Computed values

At the GFN1-xTB (tight binding) level, B4P2AsSb [Pmm2] (at 10 GPa) shows a calculated lowest direct bandgap of 1.065 eV.
According to r2SCAN, HfV2O (hafnium vanadium oxide) [Cmmm] has a volume of 13.2 A^3/atom.